formula; space group; method; volume [Å3/atom]
hexagonal KGaSi; P63/mmc; DFT (r2SCAN); 27.0